Y<sub>3</sub>Sc<sub>3</sub>P<sub>2</sub>As<sub>3</sub>Sb [Cm] / r²SCAN-L (remark: doubtful: it includes the strain energy of another functional's geometry) / formation energy from the elements -1.52 eV atom⁻¹
CoTeBr [C2/m], 2D slab, 1-layer-thick film / r²SCAN (remark: doubtful: it includes the strain energy of another functional's geometry) / formation energy from the elements -0.36 eV atom⁻¹
VMoSn<sub>3</sub>Te<sub>10</sub> [Cm] / DFT-LDA (remark: doubtful: it includes the strain energy of another functional's geometry) / formation energy from the elements -0.13 eV atom⁻¹
Co8NiPt2 [Cm] / GGA-PBEsol / formation energy from the elements -0.02 eV atom⁻¹
ordered Nb<sub>2</sub>Se<sub>1.5</sub>S<sub>1.5</sub> [Pm] / DFT-LDA (remark: doubtful: it includes the strain energy of another functional's geometry) / formation energy from the elements -1.10 eV atom⁻¹
ordered Hf<sub>0.5</sub>Ti<sub>0.5</sub>S<sub>0.5</sub>Se<sub>1.5</sub> [C2/m], 2D slab, 1-layer-thick film / PET-OMat-S (machine-learned potential) (remark: doubtful: it includes the strain energy of another functional's geometry) / formation energy from the elements -1.26 eV atom⁻¹
SnGePb<sub>3</sub>Si<sub>3</sub> [Cm] / r²SCAN / formation energy from the elements 0.30 eV atom⁻¹
SrAgZnSi<sub>2</sub> [I-4m2] / HSE (remark: doubtful: it includes the strain energy of another functional's geometry) / formation energy from the elements -0.31 eV atom⁻¹